1. Ga2Al2P3Sb (Cmm2): DFT-PBEsol energy of formation -0.3 eV/atom
2. Co-Ni-Zn compound CoNiZn2 (P4/mmm): DFT-HSE06 energy of formation -0.2 eV/atom
3. CsSbS2 (R3m): DFT-r2SCAN energy of formation -0.8 eV/atom
4. hafnium niobium tantalum carbide (HfNb2TaC4) (P2/m): r2SCAN+SOC energy of formation -0.8 eV/atom
5. SrZn2GaSi (I4mm): LAK (remark: doubtful: it includes the strain energy of another functional's geometry) energy of formation -0.3 eV/atom
6. TaRh2Cu (Pmmm): SCAN (remark: doubtful: it includes the strain energy of another functional's geometry) energy of formation -0.5 eV/atom
7. Ga3Al2P3As2 (R3m): r2SCAN+rVV10 energy of formation -0.6 eV/atom
8. In2SSe2 (Cc): RPA@r2SCAN energy of formation -0.7 eV/atom